Simulation summary

YNiMnZn (space group R3m) | SevenNet-l3i5 (machine-learned potential) (remark: doubtful: it relaxed to a cell whose proportions differ from the given one's by over 8%) | Hill shear modulus: 24.25 GPa | polycrystalline Young's modulus (Hill): 66.72 GPa | elastic constant C11: 144.3 GPa | elastic constant C12: 77.75 GPa | elastic constant C13: 82.08 GPa | elastic constant C33: 84.23 GPa
In3GaAs2Sb2 (space group Pmm2) | PET-OMAD-S (machine-learned potential) | Hill shear modulus: 22.67 GPa | polycrystalline Young's modulus (Hill): 58.70 GPa | Poisson's ratio (Voigt–Reuss–Hill average): 0.295 | hardness (Vickers, empirical estimate): 3.423 GPa | vL (polycrystal): 3.724 km s⁻¹ | vt (polycrystal): 2.009 km s⁻¹
Ti2Nb3 (space group R-3m) | SevenNet-0 (machine-learned potential) | Hill shear modulus: 9.75 GPa | polycrystalline Young's modulus (Hill): 28.60 GPa | elastic constant C11: 158.5 GPa | elastic constant C12: 137.4 GPa | elastic constant C13: 133.5 GPa | elastic constant C33: 152.8 GPa
La4N2O3 (space group C2/m) | PET-OMat-S+D3(BJ) (machine-learned potential) | Hill shear modulus: 35.18 GPa | polycrystalline Young's modulus (Hill): 93.14 GPa | Poisson's ratio (Voigt–Reuss–Hill average): 0.324 | vL (polycrystal): 4.689 km s⁻¹ | vt (polycrystal): 2.394 km s⁻¹ | elastic Debye temperature θD: 299.3 K
CdMg3Se3Te (space group R3m) | SevenNet-l3i5 (machine-learned potential) | Hill shear modulus: 16.17 GPa | polycrystalline Young's modulus (Hill): 42.90 GPa | elastic constant C11: 66.49 GPa | elastic constant C12: 30.68 GPa | elastic constant C13: 26.19 GPa | elastic constant C33: 71.12 GPa
CsTlCuAgBr3Cl (space group P1) | PET-MAD-S 1.6 (machine-learned potential) | Hill shear modulus: 4.20 GPa | polycrystalline Young's modulus (Hill): 11.10 GPa | highest zone-center phonon frequency of the computed cell: 368.3 1/cm | excess enthalpy over a mechanical mixture of P1 CsTlCu2Br3Cl and P1 CsTlAg2Br3Cl: -1.382 meV per atom | Poisson's ratio (Voigt–Reuss–Hill average): 0.323 | vL (polycrystal): 1.845 km s⁻¹
Sr2Sb2O5 (space group C2/m) | GGA-PBEsol | Hill shear modulus: 19.10 GPa | polycrystalline Young's modulus (Hill): 50.37 GPa | Poisson's ratio (Voigt–Reuss–Hill average): 0.319 | vL (polycrystal): 3.684 km s⁻¹ | vt (polycrystal): 1.901 km s⁻¹
Zn3Al (space group P-6m2) | MACE-MPA-0 (machine-learned potential) (remark: doubtful: the cell is unstable against strain in DFT) | Hill shear modulus: 13.57 GPa | polycrystalline Young's modulus (Hill): 38.14 GPa | elastic constant C11: 104.3 GPa | elastic constant C12: 60.09 GPa | elastic constant C13: 54.00 GPa | elastic constant C33: 74.92 GPa
Na2HgBi (space group Cmcm) | SevenNet-0 (machine-learned potential) (remark: doubtful: it relaxed to a cell whose proportions differ from the given one's by over 8%) | Hill shear modulus: 5.93 GPa | polycrystalline Young's modulus (Hill): 15.85 GPa | Poisson's ratio (Voigt–Reuss–Hill average): 0.336 | vL (polycrystal): 1.964 km s⁻¹ | vt (polycrystal): 0.975 km s⁻¹ | elastic Debye temperature θD: 104.5 K
Hf3Si4C7 (space group R3m) | SevenNet-0 (machine-learned potential) | Hill shear modulus: 60.77 GPa | polycrystalline Young's modulus (Hill): 164.9 GPa | elastic constant C11: 313.2 GPa | elastic constant C12: 143.1 GPa | elastic constant C13: 118.8 GPa | elastic constant C33: 337.4 GPa
Mo6AlGe (space group Pm-3) | PET-OMat-S (machine-learned potential) | Hill shear modulus: 116.9 GPa | polycrystalline Young's modulus (Hill): 298.4 GPa | highest zone-center phonon frequency of the computed cell: 343.3 1/cm | excess enthalpy over a mechanical mixture of Pm-3n Mo3Ge and Pm-3n Mo3Al: -14.89 meV per atom | Poisson's ratio (Voigt–Reuss–Hill average): 0.276 | vL (polycrystal): 6.410 km s⁻¹
InGa2Sb3 (space group Imm2) | GGA-PBEsol | Hill shear modulus: 26.45 GPa | polycrystalline Young's modulus (Hill): 67.07 GPa | Poisson's ratio (Voigt–Reuss–Hill average): 0.268 | hardness (Vickers, empirical estimate): 3.994 GPa | vL (polycrystal): 3.849 km s⁻¹ | vt (polycrystal): 2.168 km s⁻¹